DFT results

r²SCAN gives orthorhombic Y4SnGeC (Cmcm, orthorhombic) an absorption cross section per unit volume of a small sphere in water from 400 to 700 nm of 16 μm²/μm³ and an absorption cross section per unit volume of a small sphere in water from 700 to 1350 nm of 4.8 μm²/μm³.

r²SCAN gives orthorhombic Sc3CuN (Imma, orthorhombic) a worst-axis resistivity scaling figure of merit ρ_0 × λ of 27.1 ×10⁻¹⁶ Ω m².

HSE gives monoclinic MgV2O2F6 (C2, monoclinic) a theoretical smallest direct gap of 3.21 eV.

r²SCAN gives trigonal SrAu2Zn2In (P-3m1, trigonal) a formation energy from the elements of -0.47 eV/atom.

r2SCAN+rVV10 predicts that orthorhombic Rb2NaTaSe4 (Fddd, orthorhombic) has a principal EFG component V_zz at the Se site of -0.58 ×10²¹ V/m² and a (V_xx − V_yy)/V_zz at the Se site of 0.53.

r²SCAN gives cubic NaCaMnH6 (F-43m, cubic) an average volume per atom of 10.1 Å³ per atom.

r2SCAN+U gives rhombohedral NiTi(PO4)2 (R3, rhombohedral) an energy above the convex hull of 23 meV per atom and a crystallographic density D_x of 3.44 g/cm^3.

r²SCAN gives Mn2Fe (P-62m) an absorption cross section per unit volume of a small sphere in water from 400 to 700 nm of 16 μm²/μm³ and an absorption cross section per unit volume of a small sphere in water from 700 to 1350 nm of 4.3 μm²/μm³.

r2SCAN+rVV10 predicts that hexagonal K5LiBi2 (P6_3/mmc, hexagonal) has an effective mass of holes in the a–b plane of 2.4 mₑ and a hole effective mass along the c axis of 11 mₑ.

r²SCAN predicts that monoclinic Zr2PtGa (P2_1/m, monoclinic) has a 4p orbital population per Ga atom (occupied states) of 2.6 and a centroid of the occupied Ga 4p PDOS (E_F = 0) of -2.47 eV.

r2SCAN+rVV10 shifted to the HSE06 gap gives tetragonal Fr2RbH3 (I4/mmm, tetragonal) a refractive index n (λ → ∞) of 1.76, an ε_∞ of 3.09, a real part of the complex refractive index at 589 nm of 1.83, an optical birefringence (λ → ∞) of 0.010, a birefringence at a wavelength of 589 nm of 0.015 and an Abbe number V_d of 11.

r²SCAN gives hexagonal SrNi2Pt3 (P6/mmm, hexagonal) an absorption cross section per unit volume of a small sphere in water from 400 to 700 nm of 17 μm²/μm³ and an absorption cross section per unit volume of a small sphere in water from 700 to 1350 nm of 4.0 μm²/μm³.

r²SCAN gives trigonal Cs3RbCu2F9 (P-3m1, trigonal) a 2p orbital population per F atom (occupied states) of 5.7 and an occupied F 2p band centre relative to the VBM of -3.05 eV.

r2SCAN+rVV10 gives BaLaAgTeS2 (Cmcm) a principal EFG component V_zz at the S site of 5.54 ×10²¹ V/m², a (V_xx − V_yy)/V_zz at the S site of 0.17, an absolute value of the nuclear quadrupole coupling constant of sulfur of 9.29 MHz and a maximum sulfur nuclear quadrupole resonance (NQR) frequency of 4.67 MHz.

r²SCAN gives triclinic La4Cu6MgS10 (P-1, triclinic) a minimum Cu–S interatomic distance of 2.26 angstrom, a minimum Mg–S interatomic distance of 2.58 angstrom and a minimum La–S interatomic distance of 2.88 angstrom.

r²SCAN gives tetragonal VAu4 (I4/m, tetragonal) a modulus of elasticity in shear of 39.3 GPa, a Young's modulus of elasticity of 108 GPa, a Poisson's ratio of 0.38, a crystallographic density D_x of 16.4 g/cm^3, a bulk modulus (K) of 146 GPa and a universal elastic anisotropy (A_U) of 0.87.